DFT results

Calculations on polar o-HfO₂ with 12.5% of the cations replaced by La, placed by filling adjacent cation planes normal to its b axis in turn, and 3.12% of the O sites vacant for compensation (Hf₂₈La₄O₆₂ supercell, zero stress) with r²SCAN+rVV10 yield an ECN of La of 6.8, a mean bond distance of La to its bonded neighbours of 2.392 Å, an ECN of Hf of 6.5, a mean bond distance of Hf to its bonded neighbours of 2.130 Å, an ECN of O of 3.3 and a mean bond distance of O to its bonded neighbours of 2.143 Å.